Formula & Case & Functional & Remark & Result \\
\hline
W(110) surface with a cyclopentadienyl adlayer & supercell area of 1.78 nm² & rev-vdW-DF2 & not checked against measurements; a forced packing, past saturation & E_form per adsorbate (mean, 4.5 nm⁻², reference states CH4(g), H2(g)) 4.49 eV \\
adsorbed layer of atomic iodine on TiSi2(131) (C54 phase, Si/Ti-terminated, cell axes a < b < c) & supercell area of 1.11 nm² & rev-vdW-DF2 & not checked against measurements & integral formation energy per adsorbate at 6.3 nm⁻², referred to gaseous I2 -1.72 eV; integral formation energy per adsorbate at 7.2 nm⁻², referred to gaseous I2 -1.53 eV; integral formation energy per adsorbate at 8.1 nm⁻², referred to gaseous I2 -1.37 eV \\
layer of adsorbed SiCl on the Si-terminated IrSi(011) slab (axes labelled so that b < a < c) & supercell area of 1.57 nm² & RPBE//rev-vdW-DF2 & not checked against measurements & average formation energy per adsorbate at a coverage of 0.6 nm⁻², relative to gas-phase SiH4, HCl and H2 -1.48 eV; average formation energy per adsorbate at a coverage of 2.5 nm⁻², relative to gas-phase SiH4, HCl and H2 -1.64 eV; average formation energy per adsorbate at a coverage of 3.8 nm⁻², relative to gas-phase SiH4, HCl and H2 -1.59 eV; average formation energy per adsorbate at a coverage of 5.1 nm⁻², relative to gas-phase SiH4, HCl and H2 -1.53 eV; average formation energy per adsorbate at a coverage of 5.7 nm⁻², relative to gas-phase SiH4, HCl and H2 -1.39 eV; average formation energy per adsorbate at a coverage of 6.4 nm⁻², relative to gas-phase SiH4, HCl and H2 -1.27 eV \\
an adlayer of atomic O on Rh(111) & 1.01 nm² cell & rev-vdW-DF2 & - & integral formation energy per adsorbate at 1.0 nm⁻², referred to gaseous O2 -2.21 eV; integral formation energy per adsorbate at 4.0 nm⁻², referred to gaseous O2 -2.15 eV; integral formation energy per adsorbate at 6.0 nm⁻², referred to gaseous O2 -2.04 eV; integral formation energy per adsorbate at 7.9 nm⁻², referred to gaseous O2 -1.97 eV; integral formation energy per adsorbate at 9.9 nm⁻², referred to gaseous O2 -1.81 eV; integral formation energy per adsorbate at 11.9 nm⁻², referred to gaseous O2 -1.65 eV \\
an adlayer of CN on Al-terminated RuAl(100) & 1.07 nm² cell & rev-vdW-DF2 & not checked against measurements & average formation energy per adsorbate at a coverage of 0.9 nm⁻², relative to gas-phase CH4, NH3 and H2 2.04 eV; average formation energy per adsorbate at a coverage of 3.7 nm⁻², relative to gas-phase CH4, NH3 and H2 2.10 eV; average formation energy per adsorbate at a coverage of 5.6 nm⁻², relative to gas-phase CH4, NH3 and H2 2.17 eV; average formation energy per adsorbate at a coverage of 7.4 nm⁻², relative to gas-phase CH4, NH3 and H2 2.32 eV \\
an adlayer of SiF on Si-terminated TaSi2(10-12) & 1.53 nm² cell & r²SCAN+rVV10//rev-vdW-DF2 & not checked against measurements; the surface itself rearranges; at best metastable in rev-vdW-DF2 & average formation energy per adsorbate at a coverage of 12.4 nm⁻², relative to gas-phase HF, SiH4 and H2 -1.28 eV \\
an adlayer of NH on Co(0001) & 0.85 nm² cell & r²SCAN+rVV10//rev-vdW-DF2 & not checked against measurements; its magnetic state may differ from rev-vdW-DF2's & E_form per adsorbate (mean, 4.7 nm⁻², reference states NH3(g), H2(g)) -0.16 eV; E_form per adsorbate (mean, 7.1 nm⁻², reference states NH3(g), H2(g)) -0.04 eV; E_form per adsorbate (mean, 9.4 nm⁻², reference states NH3(g), H2(g)) 0.01 eV; E_form per adsorbate (mean, 11.8 nm⁻², reference states NH3(g), H2(g)) 0.24 eV; E_form per adsorbate (mean, 14.1 nm⁻², reference states NH3(g), H2(g)) 0.37 eV; E_form per adsorbate (mean, 15.3 nm⁻², reference states NH3(g), H2(g)) 0.43 eV \\
atomic iodine adsorbed as a layer on Al-terminated NiAl(100) & supercell area of 1.0 nm² & RPBE//rev-vdW-DF2 & not checked against measurements & integral formation energy per adsorbate at 7.0 nm⁻², referred to gaseous I2 -1.51 eV; integral formation energy per adsorbate at 8.0 nm⁻², referred to gaseous I2 -1.21 eV; integral formation energy per adsorbate at 9.0 nm⁻², referred to gaseous I2 -0.94 eV \\
layer of adsorbed SiH on silicon-terminated Mo3Si (110) & supercell area of 1.35 nm² & optB88-vdW//rev-vdW-DF2 & not checked against measurements & E_form per adsorbate (mean, 0.7 nm⁻², reference states SiH4(g), H2(g)) -0.55 eV; E_form per adsorbate (mean, 3.0 nm⁻², reference states SiH4(g), H2(g)) -0.66 eV; E_form per adsorbate (mean, 5.9 nm⁻², reference states SiH4(g), H2(g)) -0.50 eV; E_form per adsorbate (mean, 8.9 nm⁻², reference states SiH4(g), H2(g)) -0.34 eV; E_form per adsorbate (mean, 11.8 nm⁻², reference states SiH4(g), H2(g)) -0.28 eV; E_form per adsorbate (mean, 13.3 nm⁻², reference states SiH4(g), H2(g)) -0.18 eV \\
Al(CH3) overlayer on Mo(111) & supercell area of 1.2 nm² & rev-vdW-DF2 & not checked against measurements & mean reaction energy per adsorbate for forming the adlayer from Al(s), CH4(g) and H2(g), at 10.0 nm⁻² -0.72 eV; mean reaction energy per adsorbate for forming the adlayer from Al(s), CH4(g) and H2(g), at 10.8 nm⁻² -0.59 eV \\
an adlayer of SiH3 on Pt(111) & 1.29 nm² cell & optB88-vdW//rev-vdW-DF2 & - & E_form per adsorbate (mean, 0.8 nm⁻², reference states SiH4(g), H2(g)) -1.26 eV; E_form per adsorbate (mean, 1.6 nm⁻², reference states SiH4(g), H2(g)) -1.28 eV; E_form per adsorbate (mean, 2.3 nm⁻², reference states SiH4(g), H2(g)) -1.28 eV; E_form per adsorbate (mean, 3.1 nm⁻², reference states SiH4(g), H2(g)) -1.29 eV \\
atomic N(ads) layer on ZrSi2(021) (Si-term., c < a < b) & supercell area of 0.92 nm² & RPBE//rev-vdW-DF2 & not checked against measurements; the surface itself rearranges; at best metastable in rev-vdW-DF2; lies above a mixture of thinner and denser layers in rev-vdW-DF2 & integral formation energy per adsorbate at 15.3 nm⁻², referred to gaseous N2 -0.49 eV \\